Calculated properties

* LiSnBr3 (space group R3c), (11-20) surface, 7.2 Å film: GGA-PBEsol electron affinity 3.2 eV
* (100)-oriented orthorhombic Ca₂SnO₄ surface (space group Pbam), 8.6 Å slab: SG4 electron affinity 3.6 eV
* (001)-oriented monoclinic Cu₂HfSSe₂ surface (space group C2/m), 13.3 Å slab: r²SCAN electron affinity 3.8 eV
* (010)-oriented orthorhombic Sr₂CdO₃ surface (space group Immm), 10.1 Å slab: HSE electron affinity 1.5 eV